DFT results

PtNiAl$_3$ (space group P2$_1$/m) by SG4 → density of states within about 0.4 eV of the Fermi level 0.232 states/eV per atom
MgCd$_6$SeTe$_6$ (space group R3m), $\mathrm{Zn_{Cd}}$ (site 4 of 6), 16.7% Zn-doped by HSE → lattice constant a 4.540 Å, lattice constant c 78.02 Å, mean distance from the doped site to its 4 nearest neighbours 2.719 Å, change in volume per atom -2.698 %
orthorhombic calcium titanium oxide (space group Pnma), $\mathrm{Sc_{Ti}}$, site fraction 1/8 by PET-OMat-S (machine-learned potential) → substitution energy 1.0 eV
Co$_2$NiAg (space group I4/mmm), $\mathrm{Li_{Ag}}$, site fraction 1/9 by PBEsol+DMFT → largest lasting moment of a d shell in the paramagnet 1.493 μB, largest instantaneous moment of a d shell 1.816 μB
TaCo$_2$Cu (space group Fm$\bar{3}$m), $\mathrm{Sc_{Ta}}$, site fraction 1/8 by r²SCAN (remark: doubtful: the average over energy may be far from the value at the Fermi level itself, and can even change the other way) → density of states within about 0.4 eV of the Fermi level 0.580 states/eV per atom
MgLaY, slab cut parallel to the (100) plane, about 8 Å thick, with zinc in place of the outermost magnesium by rVV10 → density of states within about 0.2 eV of the Fermi level 1.587 states/eV per atom
MnCr2GeS6 (space group R3), Se substituting for S (site 2 of 2), 1 in 18 by GGA-PBEsol → lattice constant a 5.968 Å, lattice constant c 15.93 Å, mean distance from the doped site to its 4 nearest neighbours 2.454 Å, change in volume per atom 1.095 %
SrReO$_3$ (space group C2/m), $\mathrm{Sb_{Re}}$, site fraction 1/6 by HSE → calculated widest gap near the Fermi level 1.849 eV, calculated gap between filled and empty levels 1.849 eV
SrAl$_2$Se$_2$Te$_2$ (space group Cccm), neutral $\mathrm{Vac_{Sr}}$, supercell size: 28 atoms, reference: pure elements by r²SCAN → formation energy 6.7 eV
Ru2AlSi (space group P4/mmm), Fe substituting for Ru, 1 in 16 by r²SCAN → density of states within about 0.4 eV of the Fermi level 0.435 states/eV per atom
tetragonal zircon BVO (space group I4$_1$/amd), $\mathrm{In_{Bi}}$, site fraction 1/8 by r²SCAN+SOC → substitution energy -0.9 eV
MgCo$_2$As$_2$ (space group Fmmm) by GGA-PBEsol → volume 15 Å³/atom